DFT results

With DFT (LDA), we obtain for Mg₂CdN₂ in I4/mmm, No. 139 (remark: doubtful: it includes the strain energy of another functional's geometry) a heat of formation of -0.54 eV per atom. Calculations on HfPd₈Al₂ in Immm, No. 71 with MACE-MPA-0 (machine-learned potential) yield a heat of formation of -0.73 eV per atom. Calculations on HfNi₈ in I4/mmm, No. 139 with DFT-PBEsol yield a heat of formation of -0.19 eV per atom. With DFT-PBEsol, we obtain for Mo4RuRh7Co4 in Fmm2 a heat of formation of -0.11 eV per atom. With WC, we obtain for Ba₂CoVO₆ in Fm3̄m, No. 225 (remark: doubtful: the run may have ended in a false, metastable or unconverged electronic or spin state) a heat of formation of -2.27 eV per atom. With DFT-r2SCAN, we obtain for Ba₂La₂Si₃Ge in Cm, No. 8 a heat of formation of -0.70 eV per atom. Calculations on Ga₈As₃PSb₄ in R3̄m, No. 166 with DFT-PBEsol yield a heat of formation of -0.02 eV per atom. Calculations on IrRh₂ in I4₁/amd, No. 141 with TM (remark: doubtful: it includes the strain energy of another functional's geometry) yield a heat of formation of -0.01 eV per atom.